First-principles data

## Mo/Mo via interface, bcc (110) on both sides, with 7.1 B atoms/nm² at the interface, listed from the bottom up, close-packed rows parallel
RPBE results
remark: the same calculation in r2SCAN missed its lab check; an idealized interface
W$_{sep}$,min: 4.82 J/m²

## 4H-SiC(0001) surface with each topmost Si atom terminated by one H, band of the Si-H stretch of SiH bonded to three C (the lower in wavenumber of 2 such; 2 modes per cell) at the reacting site after the step Si-H* + HfCl4 → Si-HfCl3* + HCl, 1.0 nm² cell
rev-vdW-DF2 results
remark: the product may have lower forms
intensity-weighted band center in the harmonic approximation: 1933 1/cm

## a Si vacancy near the interface of HfO2 on Si(001), 0.3 Å into the Si from interface 1, the upper (001) face of Si against HfO2, at a site bonded to 2 O + 2 Si
HSE06 results
remark: one site in one model; includes a wider rearrangement of the stack; not converged with the cell's size; this method missed its lab check; includes rebonding
ΔQ between the relaxed geometries of charge states 0 and -2: 16.3 amu^½ Å

## AlEt3 adsorbed on hydroxylated hexagonal La2O3(0001), with 10.0 OH per nm², coverage 0.83 per nm², intact
r²SCAN+rVV10 results
remark: one of several forms of this termination; the surface is metastable, as it has a lower form
min. d(Al–O), adsorbate Al to surface O: 1.84 Å
maximum adsorption-induced Al–C bond length change: 0.053 Å

## Pca2₁ ZrO$_2$ with 6.25% Mg on cation sites, compensated by vacancies on 3.12% of O sites, (001) film at +2% biaxial strain, one quasi-random Zr30Mg2O62 cell
r²SCAN+rVV10 results
effective CN of Mg: 5.3
mean interatomic distance from Mg to its bonded neighbors: 2.104 Å
effective CN of Zr: 6.4
mean interatomic distance from Zr to its bonded neighbors: 2.147 Å
effective CN of O: 3.3
mean interatomic distance from O to its bonded neighbors: 2.146 Å

## thermal ALD of Rh on Rh(111) from Rh(hfac)(CO)2, then HCHO, doses: 10 Pa for 2 s then 100 Pa for 10 s, with 5 s purges, hfac: hexafluoroacetylacetonate
a mean-field microkinetic model on r²SCAN+rVV10//rev-vdW-DF2 (worse than guessing on published processes) results
remark: this model missed its lab check; the model has no sink for the precursor's carbon, so any that stays limits growth; the slab's lower magnetic state isn't used; no growth of Rh, with solid C favoured; that may be false, as this functional puts deposition too far uphill; a gap in growth may be false, as a full layer can jam in the model
net growth per cycle (GPC) of Rh at 400 °C: 0.00 atoms/nm²

## AlN in the wurtzite structure with 12.5% Mg and 12.5% Hf cation substitution and with doped and dopant-free cation planes alternating along c, stress-free, Al36Mg6Hf6N48 cell, single domain
HSE06 results
remark: the same calculation in r2SCAN+rVV10 missed its lab check
piezoelectric strain constant d$_{33}$: 9.3 pm/V
piezoelectric strain constant d$_{31}$: -3.7 pm/V
piezoelectric strain constant d$_{15}$: -3.5 pm/V
d33,f piezo coefficient of a clamped thin film (c-axis direction): 6.24 pm/V

## amorphous TiO$_2$ with 4.1 OH per 100 Å² of surface, reaction [C5H5N]H* + HfCl4 → [C5H5N]HfCl3* + HCl at a full inhibitor layer of pyridine (bound by pyridine + H* → C5H6N*; 1.4 per nm²), 1.46 nm² cell, gas at 10 Pa
transition-state theory on r²SCAN+rVV10 results
remark: not checked against measurements; a lower path may exist; an unconfirmed saddle; one patch of a glass that a learned potential made; the reference layer relaxed to a lower form; with estimated vibrations
log10(net TOF / s⁻¹) at 150 °C, without competing reactions: -5.6
log10(net TOF / s⁻¹) at 250 °C, without competing reactions: -2.0
log10(net TOF / s⁻¹) at 350 °C, without competing reactions: -0.2

## amorphous InGaZnO4, O atom (bonded to 3 In and 2 Ga; 3.87 Å from the defect) at interstitial H (charge +1; as a hydroxyl; nearest metals In at 2.5 Å, Ga at 2.6 Å, Ga at 2.7 Å, Zn at 2.7 Å and In at 3.0 Å)
r2SCAN results
remark: such values missed their lab check; a learned potential made the glass; the sign means little, as η is near 1
¹⁷O quadrupole coupling constant (C_Q): -2.26 MHz
η$_Q$: 0.96

## Sb_Ru in RuAl(100) (Al-terminated, site depth 4.3 Å)
BEEF-vdW on rescaled rev-vdW-DF2 geometries results
remark: the same calculation in rev-vdW-DF2 missed its lab check on pure metals
ΔE$_{sub}$ (Sb from SbH$_3$(g) − 3/2 H$_2$(g), Ru to Ru(s)): 0.33 eV

## Si-Ge bond breaking by HF(aq) in SiGe modeled as a Si(GeH$_3$)F$_2$-GeH$_3$ cluster, 3 further explicit waters, etchant at 1 mol/L, associative path
LC-ωPBE-D3(BJ)/SMD//B3LYP-D4 results
remark: this method missed its lab check; the change with temperature is unreliable; ωB97M-V's barriers for Ge and SiGe are far above those from measured etch rates
log10 of the reaction rate per bond in 1/s from the Eyring equation at 80 °C with 1 M etchant: -0.5

## bare W(110) versus amorphous Si$_3$N$_4$ with 4.3 NH$_2$ and 4.3 NH per nm², initial uptake of tetrakis(dimethylamido)hafnium after the inhibitor 1,2,4-triazole (100 Pa; a layer with a one-molecule gap in each cell wherever it stays), precursor at 10 Pa
transition-state theory on rev-vdW-DF2//r²SCAN+rVV10 (no better than guessing on published processes) results
remark: this method missed its lab check on sticking probabilities; first steps on ideal surfaces, not a film's selectivity; one patch of a glass that a learned potential made; the slab has a lower form; this approach missed its lab check on selectivity; uptake on W(110) may be too high
log10 of the uptake rate ratio of W(110) to Si$_3$N$_4$ at 150 °C: 3.3
log10 of the uptake rate ratio of W(110) to Si$_3$N$_4$ at 250 °C: 2.9
log10 of the uptake rate ratio of W(110) to Si$_3$N$_4$ at 350 °C: 2.5

## wurtzite-type AlN with scandium on 33.3% of the cation sites, segregated to every second (0001) plane, stress-free, Al32Sc16N48 cell, single domain
LDA results
piezoelectric tensor element e33: 2.21 C/m²
piezoelectric tensor element e31: -0.68 C/m²
piezoelectric tensor element e15: -0.31 C/m²
piezoelectric modulus e$_{31}$,f of a laterally clamped film: -2.08 C/m²

## ruthenium monosilicide (#221), isolated 0.21 nm thick (110) slab, 1 atomic layer, 300 K, current along [1-10]
PBEsol on rescaled r²SCAN geometries results
remark: not checked against measurements
ballistic Landauer conductance per width: 3.93 G₀/nm
conductance per unit cross-section in the ballistic limit: 1.48 ×10¹⁵ S/m²
ballistic conductance per area normalized to the bulk value: 3.28
conductivity normalised by its bulk value at the same constant τ: 2.54
majority-spin fraction of the ballistic conductance: 50 %

## atomic Cl adsorbed on amorphous Si2N2O with 1.7 NH2, 3.4 OH and 3.4 NH per nm², coverage 0.85 per nm²
r²SCAN+rVV10 results
remark: not checked against measurements; one small patch, and a learned potential made the glass; the surface is metastable, as it has a lower form
E$_{slab}$+ads − E$_{slab}$ − E$_{ads}$,free: -1.32 eV
adsorption energy E$_{ads}$, with ½ E(Cl$_2$) as the adsorbate reference: -0.01 eV

## single Ru adatom on Cu(100) with Ga in a quarter of its top layer
transition-state theory on PBEsol with r²SCAN+rVV10's prefactor results
remark: not checked against measurements; the added element's arrangement is assumed; the prefactor is assumed, and may be tenfold off
atomic exchange rate per path, adatom with surface atom, at 25 °C: 94000 s⁻¹
atomic exchange rate per path, adatom with surface atom, at 100 °C: 3.1e+06 s⁻¹
atomic exchange rate per path, adatom with surface atom, at 250 °C: 1.7e+08 s⁻¹
atomic exchange rate per path, adatom with surface atom, at 400 °C: 1.6e+09 s⁻¹

## amorphous 1:3:6 indium-gallium-zinc oxide, O atom (bonded to 2 Ga and 1 Zn; 3.81 Å from the defect) at an O vacancy holding one H (charge -1; as H on metal; the missing O was bonded to 2 Ga and 2 Zn; nearest metals Ga at 1.3 Å, Zn at 1.8 Å, Zn at 2.0 Å, Zn at 3.1 Å and Ga at 3.6 Å)
r2SCAN results
remark: not checked against measurements; a learned potential made the glass; metals trap two of the electrons, and in HSE06 such forms are almost never as stable as charge +1; includes a lasting rearrangement of the glass; without the cell's charged background, about 0.2 eV higher per unit of positive charge; with the core hole its sign may differ
O 1s binding energy shift in the initial-state approximation, relative to the O mean in the pristine film: -0.04 eV
change in the atom's initial-state O 1s binding energy on introducing the defect: -0.09 eV

## Ti(CH$_3$)Cl$_3$/C49-TiSi$_2$(021) (Si-terminated, a < c < b)
r²SCAN+rVV10//rev-vdW-DF2 results
remark: the same calculation in rev-vdW-DF2 missed its lab check
chemisorption or physisorption energy (negative if bound): -0.47 eV
formation energy taking Ti(s), CH$_4$(g), HCl(g) and H$_2$(g) as the reference states: -3.63 eV

## additional potassium atom in an amorphous SiOCN matrix containing 11% hydrogen, Fermi level at mid-gap
DD-PBE0 on r²SCAN geometries results
remark: not checked against measurements; the glass is a bond-switching model
thermodynamically stable charge state: 1 e

## HCN adsorbed on Si-terminated Mo5Si3(110)
detailed balance with unit sticking on RPBE//rev-vdW-DF2 results
remark: the same calculation in rev-vdW-DF2 missed its lab check on binding energies
log10 k$_{des}$(200 °C) in s⁻¹: 8.2
log10 k$_{des}$(300 °C) in s⁻¹: 9.7
log10 k$_{des}$(400 °C) in s⁻¹: 10.7

## clean Ru(0001) surface, reaction HfCp(NMe2)3 → C11H22HfN3* + H* (by C-H scission; HfCp(NMe2)3 = (cyclopentadienyl)tris(dimethylamido)hafnium) at a full inhibitor layer of CF3COOH (bound by CF3COOH → C2O2F3* + ½ H2; 6.3 per nm²), 1.57 nm² cell, gas at 10 Pa
transition-state theory on r²SCAN+rVV10 results
remark: not checked against measurements; from a constrained structure, not a true saddle; the inhibitors move aside, over an unknown barrier; with estimated vibrations
log10 of the reactive sticking coefficient at 250 °C: -48.1

## hexagonal boron nitride, $\mathrm{Pb_{B}}$
r²SCAN+rVV10 with HSE06 band edges + a polaron self-interaction correction results
remark: spin-orbit coupling matters here, and is left out; the host's gap may be too narrow; this method missed its lab check
ε(0/-) − E$_v$: 2.27 eV
E$_c$ − ε(0/-): 3.24 eV

## HfGeTe (#129), r2SCAN structure
r²SCAN + SOC + Boltzmann transport with a constant mean free path results
remark: the same calculation in r2SCAN missed its lab check; so anisotropic that a polycrystal's value can lie far from the mean
ordinary R$_H$ at 295 K (H ∥ a, low-field limit, negative if electron-like): -13.3 ×10⁻¹⁰ m³/C
weak-field ordinary Hall constant at 295 K for a c-axis field (positive if hole-like): 0.910 ×10⁻¹⁰ m³/C
ordinary Hall coefficient R$_0$ in the weak-field limit at 295 K, averaged over directions (negative for electron-like carriers): -8.58 ×10⁻¹⁰ m³/C

## gas-phase reaction As(OtBu)3 → As(OtBu)2 + OtBu
a collision-limit estimate on CCSD(T)//PBE0-D3(BJ) results
remark: not checked against measurements
log₁₀ of the upper-bound high-pressure-limit rate coefficient in s⁻¹ at 200 °C: -15.8
log₁₀ of the upper-bound high-pressure-limit rate coefficient in s⁻¹ at 300 °C: -9.4
log₁₀ of the upper-bound high-pressure-limit rate coefficient in s⁻¹ at 400 °C: -4.9